WC predicts that the (111) surface of L12 Cu3Au [Pm-3m] (11.0 Å film) has a work function Φ of 4.99 eV.